Calculated properties

- isolated neutral Mn–Rb diatomic system, ΔE = E_pair − ΣE_atom, lowest electronic state identified: scalar-relativistic CCSD(T) (remark: not checked against measurements; less sure, as one determinant describes the pair poorly) interaction energy (1.5 Å apart) 16.51 eV, interaction energy (1.6 Å apart) 11.84 eV, interaction energy (2 Å apart) 4.497 eV, interaction energy (2.2 Å apart) 2.830 eV, interaction energy (2.4 Å apart) 2.031 eV
- an isolated pair of neutral C and Zr atoms, lowest electronic state found, relative to the separate atoms: scalar-relativistic MP2 (remark: not checked against measurements) interaction energy (0.4 Å apart) 980.4 eV, interaction energy (0.45 Å apart) 709.0 eV, interaction energy (0.5 Å apart) 526.2 eV, interaction energy (0.6 Å apart) 306.1 eV, interaction energy (0.7 Å apart) 182.2 eV, interaction energy (0.8 Å apart) 107.1 eV
- an isolated pair of neutral N and Cs atoms, lowest electronic state found, relative to the separate atoms: scalar-relativistic MP2 (remark: not checked against measurements) interaction energy (1.8 Å apart) 0.896 eV, interaction energy (2 Å apart) 0.274 eV, interaction energy (2.2 Å apart) -0.557 eV
- isolated neutral Cu–Nb diatomic system, ΔE = E_pair − ΣE_atom, lowest electronic state identified: scalar-relativistic Hartree-Fock (remark: not checked against measurements) interaction energy (0.7 Å apart) 554.5 eV, interaction energy (0.8 Å apart) 315.8 eV, interaction energy (0.9 Å apart) 189.3 eV, interaction energy (1 Å apart) 117.7 eV, interaction energy (1.1 Å apart) 74.57 eV, interaction energy (1.2 Å apart) 47.88 eV
- isolated neutral Ne–Mn diatomic system, ΔE = E_pair − ΣE_atom, lowest electronic state identified: scalar-relativistic Hartree-Fock (remark: not checked against measurements) interaction energy (2.6 Å apart) 0.355 eV, interaction energy (2.8 Å apart) 0.236 eV, interaction energy (3 Å apart) 0.156 eV, interaction energy (3.25 Å apart) 0.091 eV
- isolated neutral Ru–Te diatomic system, ΔE = E_pair − ΣE_atom, lowest electronic state identified: scalar-relativistic PBE0 (remark: not checked against measurements) interaction energy (0.8 Å apart) 637.5 eV, interaction energy (0.9 Å apart) 402.1 eV, interaction energy (1 Å apart) 260.3 eV, interaction energy (1.1 Å apart) 170.1 eV, interaction energy (1.2 Å apart) 110.6 eV, interaction energy (1.3 Å apart) 71.71 eV
- isolated neutral H–Ba diatomic system, ΔE = E_pair − ΣE_atom, lowest electronic state identified: scalar-relativistic ωB97M-V (remark: not checked against measurements) interaction energy (0.25 Å apart) 745.1 eV, interaction energy (0.3 Å apart) 502.0 eV, interaction energy (0.35 Å apart) 352.2 eV, interaction energy (0.4 Å apart) 257.0 eV, interaction energy (0.45 Å apart) 193.7 eV, interaction energy (0.5 Å apart) 149.6 eV
- isolated neutral Na–Ni diatomic system, ΔE = E_pair − ΣE_atom, lowest electronic state identified: scalar-relativistic LDA (remark: not checked against measurements) interaction energy (0.45 Å apart) 817.5 eV, interaction energy (0.5 Å apart) 594.4 eV, interaction energy (0.6 Å apart) 335.7 eV, interaction energy (0.7 Å apart) 202.4 eV, interaction energy (0.8 Å apart) 124.3 eV, interaction energy (0.9 Å apart) 75.17 eV
- free pair of neutral technetium atoms, ΔE = E_pair − ΣE_atom, lowest electronic state identified: scalar-relativistic CCSD(T) (remark: not checked against measurements; less sure, as one determinant describes the pair poorly) interaction energy (1.5 Å apart) 8.079 eV
- isolated neutral F–Ar diatomic system, ΔE = E_pair − ΣE_atom, lowest electronic state identified: scalar-relativistic MP2 (remark: not checked against measurements) interaction energy (0.1 Å apart) 11920.8 eV, interaction energy (0.125 Å apart) 8369.3 eV, interaction energy (0.15 Å apart) 6174.3 eV, interaction energy (0.2 Å apart) 3643.4 eV, interaction energy (0.25 Å apart) 2291.9 eV, interaction energy (0.3 Å apart) 1521.6 eV
- an isolated pair of neutral Ru and Sb atoms, lowest electronic state found, relative to the separate atoms: scalar-relativistic MP2 (remark: not checked against measurements) interaction energy (1 Å apart) 252.7 eV, interaction energy (1.1 Å apart) 164.9 eV, interaction energy (1.2 Å apart) 107.5 eV, interaction energy (1.3 Å apart) 69.07 eV, interaction energy (1.4 Å apart) 43.11 eV, interaction energy (1.5 Å apart) 26.94 eV
- isolated neutral Na–Co diatomic system, ΔE = E_pair − ΣE_atom, lowest electronic state identified: scalar-relativistic r2SCAN (remark: not checked against measurements) interaction energy (0.15 Å apart) 10116.4 eV, interaction energy (0.2 Å apart) 5753.6 eV, interaction energy (0.25 Å apart) 3626.5 eV, interaction energy (0.3 Å apart) 2449.9 eV, interaction energy (0.35 Å apart) 1649.4 eV, interaction energy (0.4 Å apart) 1133.0 eV
- isolated neutral Zr–In diatomic system, ΔE = E_pair − ΣE_atom, lowest electronic state identified: scalar-relativistic Hartree-Fock (remark: not checked against measurements) interaction energy (0.3 Å apart) 11480.2 eV, interaction energy (0.35 Å apart) 7899.7 eV, interaction energy (0.4 Å apart) 5457.1 eV, interaction energy (0.45 Å apart) 3873.4 eV, interaction energy (0.5 Å apart) 2847.1 eV, interaction energy (0.6 Å apart) 1645.5 eV
- isolated neutral Ag–In diatomic system, ΔE = E_pair − ΣE_atom, lowest electronic state identified: scalar-relativistic LDA (remark: not checked against measurements) interaction energy (2.4 Å apart) -2.448 eV
- isolated neutral P–Nb diatomic system, ΔE = E_pair − ΣE_atom, lowest electronic state identified: scalar-relativistic LDA (remark: not checked against measurements) interaction energy (0.2 Å apart) 11172.3 eV, interaction energy (0.25 Å apart) 6837.4 eV, interaction energy (0.3 Å apart) 4464.5 eV, interaction energy (0.35 Å apart) 3088.3 eV, interaction energy (0.4 Å apart) 2225.2 eV, interaction energy (0.45 Å apart) 1604.4 eV
- isolated neutral Os–Pt diatomic system, ΔE = E_pair − ΣE_atom, lowest electronic state identified: scalar-relativistic PBE0 (remark: not checked against measurements) interaction energy (1 Å apart) 310.0 eV
- an isolated pair of neutral Ca and W atoms, lowest electronic state found, relative to the separate atoms: scalar-relativistic ωB97M-V (remark: not checked against measurements) interaction energy (0.7 Å apart) 622.5 eV, interaction energy (0.8 Å apart) 370.7 eV, interaction energy (0.9 Å apart) 226.7 eV
- isolated neutral Ne–Zn diatomic system, ΔE = E_pair − ΣE_atom, lowest electronic state identified: scalar-relativistic PBE0 (remark: not checked against measurements) interaction energy (1 Å apart) 47.94 eV, interaction energy (1.1 Å apart) 29.34 eV, interaction energy (1.2 Å apart) 18.25 eV, interaction energy (1.3 Å apart) 11.61 eV, interaction energy (1.4 Å apart) 7.591 eV, interaction energy (1.5 Å apart) 5.106 eV
- isolated neutral N–Os diatomic system, ΔE = E_pair − ΣE_atom, lowest electronic state identified: scalar-relativistic r2SCAN (remark: not checked against measurements) interaction energy (0.2 Å apart) 8347.9 eV, interaction energy (0.25 Å apart) 5118.1 eV, interaction energy (0.3 Å apart) 3332.4 eV, interaction energy (0.35 Å apart) 2232.4 eV, interaction energy (0.4 Å apart) 1538.9 eV, interaction energy (0.45 Å apart) 1092.8 eV
- isolated neutral He–Ga diatomic system, ΔE = E_pair − ΣE_atom, lowest electronic state identified: scalar-relativistic PBE0 (remark: not checked against measurements) interaction energy (0.7 Å apart) 52.47 eV, interaction energy (0.8 Å apart) 32.47 eV, interaction energy (0.9 Å apart) 20.39 eV, interaction energy (1 Å apart) 13.06 eV, interaction energy (1.1 Å apart) 8.569 eV, interaction energy (1.2 Å apart) 5.766 eV
- an isolated pair of neutral H and Bi atoms, lowest electronic state found, relative to the separate atoms: scalar-relativistic ωB97M-V (remark: not checked against measurements; lacks spin-orbit coupling, which matters here) interaction energy (1.1 Å apart) 6.293 eV, interaction energy (1.2 Å apart) 2.823 eV, interaction energy (1.3 Å apart) 0.578 eV, interaction energy (1.4 Å apart) -0.842 eV, interaction energy (1.5 Å apart) -1.702 eV
- an isolated pair of neutral Rh and Re atoms, lowest electronic state found, relative to the separate atoms: scalar-relativistic r2SCAN (remark: not checked against measurements; lacks spin-orbit coupling, which matters here) interaction energy (1.1 Å apart) 139.9 eV, interaction energy (1.2 Å apart) 83.65 eV, interaction energy (1.3 Å apart) 49.00 eV, interaction energy (1.4 Å apart) 27.75 eV, interaction energy (1.5 Å apart) 14.84 eV, interaction energy (1.6 Å apart) 7.120 eV
- isolated neutral V–In diatomic system, ΔE = E_pair − ΣE_atom, lowest electronic state identified: scalar-relativistic MP2 (remark: not checked against measurements; less sure, as one determinant describes the pair poorly) interaction energy (1.6 Å apart) 13.24 eV
- isolated neutral Li–Ba diatomic system, ΔE = E_pair − ΣE_atom, lowest electronic state identified: scalar-relativistic ωB97M-V (remark: not checked against measurements) interaction energy (0.1 Å apart) 11098.4 eV, interaction energy (0.125 Å apart) 7683.5 eV, interaction energy (0.15 Å apart) 5623.6 eV, interaction energy (0.2 Å apart) 3320.0 eV, interaction energy (0.25 Å apart) 2093.9 eV, interaction energy (0.3 Å apart) 1389.3 eV